An O atom (bonded to 1 In and 2 Zn; 3.23 Å from the defect) at interstitial H (charge +1; as a hydroxyl; nearest metals In at 2.4 Å, In at 2.6 Å, Zn at 2.8 Å, Zn at 2.8 Å and Ga at 2.8 Å) in a-InGaZnO4 (cooling rate 270 K/ps) was studied in r2SCAN (remark: not checked against measurements; a learned potential made the glass; without the cell's charged background, about 0.2 eV higher per unit of positive charge; with the core hole its sign may differ), where its initial-state oxygen 1s core-electron binding energy minus its mean value in the film without defects equals 0.07 eV and its change in the atom's initial-state O 1s binding energy on introducing the defect equals 0.27 eV.